Simulation summary

Q: What does PET-MAD-S 1.6 (machine-learned potential) give for FrK₂AgAu₂Bi₂ (space group C2/m, #12)?
A: The S-wave velocity of the polycrystalline material is 1.169 km s⁻¹ and the ΘD (elastic) is 119.1 K.

Task: estimate the MACE-MPA-0 (machine-learned potential) result for an In_{Hf} center in tetragonal SrHfO₃ (1 out of 6).
Answer: substitution energy E_sub 7.33 eV

Task: estimate the DFT (PBEsol) result for the (100) facet of CeIr₂Sn₂ (space group P4/nmm, #129) (t_film = 8.8 Å).
Answer: magnetic moment 0.00 μB/atom

Task: estimate the PBEsol+DMFT result for HfCo₃Al₂ (space group P3̄m1, #164).
Answer: max. long-lived d moment (PM state) 0.351 μ_B and maximum short-time (τ = 0) d-shell moment 1.411 μ_B

Task: estimate the r2SCAN meta-GGA result for Ge₇Si₄C₃ (space group Cm, #8).
Answer: lattice constant a 6.305 Å, b 3.640 Å and c-axis lattice parameter 21.08 Å

Q: What does HSE06 hybrid DFT give for LaAg₂Al₃ (space group P6/mmm, #191)?
A: The density of electronic states g(E) within roughly 0.4 eV on either side of the Fermi level is 0.257 states/eV per atom.

Q: What does HSE06 hybrid DFT give for Sb substituting for Bi in Sr2ZnNBi (space group P21/m) (1 in 6)?
A: The calculated maximum gap around the Fermi energy is 0.771 eV and the calculated HOMO-LUMO gap is 0.771 eV.

Task: estimate the HSE06 hybrid DFT result for Pd₉AuSn₂ (space group P4/mmm, #123).
Answer: density of electronic states g(E) within roughly 0.4 eV on either side of the Fermi level 0.503 states/eV per atom